Calculated properties

crystal & system & method & S–O bond length [Å] & interatomic distance of the S-Ti bond (adsorbate to substrate) [Å] & height above the topmost non-hydrogen atom of the adsorbate-free surface [Å] \\
\hline
bare TiN(100) surface & S atom (bonded to 2 O, and to Ti of the surface) of intact adsorbed SO2, adsorbate coverage of 0.86 per nm² & r2SCAN+rVV10 & 1.60 & 2.59 & 2.2 \\